DFT results

a-In-Zn-O (cation ratio In:Zn = 1:3), O atom (bonded to 1 In and 3 Zn at 1.90 to 2.13 Å), pristine, quenched model 2 / r²SCAN (remark: such values missed their lab check; a learned potential made the glass) / electric quadrupole coupling constant C_Q of the O-17 nucleus 1.77 MHz / asymmetry parameter of the nuclear quadrupole interaction 0.60
gaseous BH2(NEt2), name: (diethylamino)borane / CCSD(T)//ωB97X-D3(BJ) / vertical ionization energy 9.45 eV